[ωB97X-D3(BJ)] gaseous MnCp(CO)(CNMe)⁺, sextet, cation of: carbonyl(cyclopentadienyl)(methyl isocyanide)manganese (remark: a ground state's spin is unsure): q_Hirshfeld(Mn) = 0.42 e, Hirshfeld fragment charge of Cp = 0.03 e, net Hirshfeld charge on coordinated CO = 0.19 e, Hirshfeld fragment charge, CNMe = 0.36 e, Hirshfeld atomic spin population of manganese = 4.53, Hirshfeld spin population of the cyclopentadienyl (Cp) group = 0.30